DFT results

| Compound | Space group | System | Method | Result |
|---|---|---|---|---|
| cubic Ti2CrMn | Fm-3m | double counting: fixed, bands: r2scan, kelvin: 600 | r2SCAN+DMFT at 600 K with a fixed double counting, paramagnetic | paramagnet's gap by DMFT 0.0 eV; paramagnet's largest lasting local moment along one axis by DMFT 1.47 μB; largest instantaneous local moment along one axis by DMFT 2.37 μB |
| tetragonal Pd14InTe | P4/mmm | - | PBEsol+DMFT at 600 K with a fixed double counting, paramagnetic | paramagnet's gap by DMFT 0.0 eV; mass enhancement by DMFT 1.10; electronic heat capacity coefficient γ by DMFT, per formula unit 29.6 mJ/(mol K²); largest instantaneous local moment along one axis by DMFT 0.74 μB; paramagnet's largest lasting local moment along one axis by DMFT 0.10 μB |